DFT results

crystal	case	functional	remark	mean reaction energy (from zero up to this coverage) [eV]	mean reaction energy (from 3.4 per nm² up to this coverage) [eV]
initially clean Si(100)-p(2×2) with buckled dimers after adsorption of 6.8 S atoms per nm²	reaction 1/2 S2(g) → S(surface), cell area 1.18 nm²	RPBE//r²SCAN+rVV10	r2SCAN+rVV10 missed its lab check on metals; a rebuilt layer, which a real surface needn't reach	-2.00	-2.03